Computed values

1. K4Mo2O6S2·3H2O in C2/c, No. 15, (10-1) face, outermost layer K, subsurface S, from the bulk band edges: DFT (r2SCAN) ionization energy 5.75 eV